Calculated properties

crystal, symmetry, system, theory, remark, strain normal to the (001) plane [%]
tetragonal Gd2BiO2, "I4/mmm, #139", -1% biaxial strain parallel to (001), GGA-PBEsol, -, 0.698
Sc2ZrIn, P4/mmm, +2% biaxial strain in the (001) plane, r²SCAN, -, -2.927
tetragonal GeSi3, "P-4m2, #115", +0.75% biaxial strain parallel to (001), r²SCAN, -, -0.537
tetragonal GeSiC2, "P-4m2, #115", +1.2% biaxial strain parallel to (001), r²SCAN, -, -0.807
tetragonal Ga2AlP3, "I-4m2, #119", +2% biaxial strain parallel to (001), r²SCAN, -, -1.824
CsCl-type CoSi, Pm-3m, -1.5% biaxial strain in the (001) plane, r²SCAN, doubtful, 1.788
tetragonal WPd2Ag, "P4/mmm, #123", +0.75% biaxial strain parallel to (001), r²SCAN, -, -0.788
tetragonal PtS, "P42/m, #84", -1.5% biaxial strain parallel to (001), HSE, -, 1.293